Simulation summary

- alpha-cristobalite SiO₂ (101) surface carrying 4.9 × 10¹⁴ single silanols/cm², band of the O-H stretch of OH bonded to Hf (the highest in wavenumber of 3 such; one mode per cell) at the reacting site before the step Hf-O-H* + Hf(NMe2)4 → Hf-O-Hf(NMe2)3* + HNMe2 (earlier: HfCl4 binds at O-H and loses Cl as HCl, then H2O replaces the grafted group's Cl with OH, releasing HCl (three times)), 1.6 nm² per periodic cell: rev-vdW-DF2 mean length of the stretching bonds 0.964 Å
- magnesium monoxide, gallium-for-magnesium substitution adjacent to an oxygen vacancy, charge 0, spin 1/2, about C4v symmetry, nucleus: Mg with 5 O at 2.06 to 2.11 Å, 4.03 Å from the atom with the most spin: HSE (remark: the isotropic part lacks core polarization) principal ²⁵Mg hyperfine value (smallest in size) -40.5 MHz, principal ²⁵Mg hyperfine value (middle in size) -40.5 MHz, principal ²⁵Mg hyperfine value (largest in size) -48.0 MHz
- the reaction Al(Me-amd)I* → Al(Me-amd)* + I* on Al/Cu-terminated η2-CuAl(001) (axes b < c < a), Me-amd: N,N'-dimethylacetamidinate: RPBE//rev-vdW-DF2 (remark: the saddle has no imaginary mode on a rigid slab) activation barrier from the adsorbed reactant 0.77 eV
- gallium(III) antimonide (F4̄3m), relaxed [111] tensile loading at a fixed hydrostatic pressure of 8 GPa, with the pressurized crystal as the stress and strain reference: r²SCAN transverse strain (along [1-10], at 15% tensile strain) -3.0 %, transverse strain (along [1-10], at 17.5% tensile strain) -3.5 %, transverse strain (along [1-10], at 20% tensile strain) -4.3 %, transverse strain (along [1-10], at 22.5% tensile strain) -5.0 %, transverse strain (along [1-10], at 25% tensile strain) -6.3 %
- reaction Ir(MeCp)(chd)* + H* → Ir(chd)* + MeCpH* on Ir(100), MeCpH: 1-methylcyclopentadiene, chd: 1,3-cyclohexadiene: harmonic transition-state theory on rev-vdW-DF2 (remark: this method missed its lab check on barriers; an adsorbate's ring lies on the surface, and has nearly left its metal; the saddle is only one stage's, and another may be higher; the barrier may be far too high, as the path may not begin at the reactant's lowest pose; DFT didn't follow the whole path) log10 of the forward rate constant in s⁻¹ (200 °C, per site at unit coverages) 0.1, log10 of the forward rate constant in s⁻¹ (300 °C, per site at unit coverages) 2.4, log10 of the forward rate constant in s⁻¹ (400 °C, per site at unit coverages) 4.0
- reaction of Rh(CH₂CHCH₂)(CO)₂(g) with 3 O₂(g) to give Rh(s), 3 CO₂(g), 2 CO(g) and 5/2 H₂(g): ωB97M(2) with measured sublimation enthalpies (remark: the same calculation in ωB97M-V missed its lab check) reaction enthalpy at 298 K -12.02 eV
- zinc-blende GaAs (F-43m), Sn on Ga's site next to a vacancy of As, charge +1, spin 1/2, about Cs symmetry, nucleus: As with 3 Ga at 2.44 to 2.46 Å and 1 Sn at 2.73 Å, 5.99 Å from the atom with the most spin: PBEsol on HSE06 geometries (remark: this charge is never the stable one; the isotropic part lacks core polarization; in a test radical the isotropic part was over 25% off the all-electron value) isotropic ⁷⁵As hyperfine coupling a 243 MHz, axial ⁷⁵As hyperfine coupling b (A∥ = a + 2b) 20.8 MHz
- 3C-SiC (F-43m), Al on Si's site next to Al on Si's site, in its lowest form at each charge: HSE (remark: not checked against measurements) relaxation volume (charge 0) 7.3 Å³, slope of the formation energy with tensile biaxial strain in the (001) plane (charge 0, minimum over orientations) -168 meV/%, slope of the formation energy with tensile biaxial strain in the (001) plane (charge 0, maximum over orientations) -86 meV/%, slope of the formation energy with tensile strain under uniaxial stress along [110] (charge 0, minimum over orientations) -116 meV/%, slope of the formation energy with tensile strain under uniaxial stress along [110] (charge 0, maximum over orientations) 26 meV/%
- gas-phase dissociative ionization e⁻ + Zr(OMe)3(OSiMe3) → Zr(OMe)2(OSiMe3)⁺ (rearranged) + OCH3 + 2 e⁻: ωB97M-V//ωB97X-D3(BJ) (remark: not checked against measurements) thermochemical threshold energy at 0 K 10.51 eV
- fifth transition state in the aqueous cleavage of the Si-O bond of SiF3-OSiH3 (a cluster model of SiO2) by H3PO4, 2 further explicit waters, etchant at 1 mol/L, associative path; at this point: Si-O breaks: B3LYP-D4/C-PCM Si-O distance (bond to the leaving group) 2.906 Å, magnitude of the imaginary frequency 60 cm-1
- intermediate in the aqueous oxidation of the Ge-Ge bond of Ge(OH)F2-GeH3 (a cluster model of germanium) by HO2⁻, 3 further explicit waters, etchant at 1 mol/L, multistep oxidation; at this point: with the bond broken and nothing in its place: ωB97M-V/SMD//B3LYP-D4 intrinsic atomic orbital charge on the central Ge 0.93 e, intrinsic atomic orbital charge on the leaving Ge 0.82 e
- gallium mononitride, ruthenium at an interstitial site, charge +1, spin 1/2, about Cs symmetry, nucleus: Ga with 4 N at 1.94 to 1.95 Å, 4.12 Å from the atom with the most spin, mean of 2 alike: r²SCAN on HSE06 geometries (remark: this charge is never the stable one) quadrupole coupling eQVzz/h of ⁶⁹Ga 10.0 MHz, net spin on the atom (in its Voronoi cell) 0.002 electrons
- c-boron monoarsenide, hydrogen at an interstitial site, net magnetization 1 μB (q = 0), 0 μB (q = -1), metastable geometry for q = -1: HSE (remark: such values missed their lab check) emission width at 0 K (electron capture at charge 0) 0.12 eV, emission width at 0 K (hole capture at charge -1) 0.16 eV
- rhombohedral dibismuth triselenide (R3̄m), arsenic at an interstitial site: r²SCAN+rVV10 with HSE06 band edges (remark: a lower state may be missing; spin-orbit coupling matters here, and is left out; a charge may not be stable; this method missed its lab check) transition level above valence band (+3/-1) 0.72 eV, transition level below conduction band (+3/-1) 0.09 eV
- disilicon dinitride oxide (Cmc2₁), boron-for-oxygen substitution: r²SCAN with HSE06 band edges (remark: an unsure finite-size correction; the host's gap may be too narrow) transition level above valence band (-2/-3) 6.15 eV, transition level below conduction band (-2/-3) 0.46 eV
- hydrogen outdiffusion at the platinum (111) surface, Γ_H = 10.6 nm⁻² (5 atoms per cell), only the most weakly bound adatom moves, most stable site 2.15–4.3 Å deep → most stable site 0–2.15 Å deep, over-the-barrier only (no tunneling): rev-vdW-DF2 + harmonic transition-state theory (remark: not checked against measurements) log10 of the rate constant in s⁻¹ (200 °C) 12.3, log10 of the rate constant in s⁻¹ (300 °C) 12.4, log10 of the rate constant in s⁻¹ (400 °C) 12.5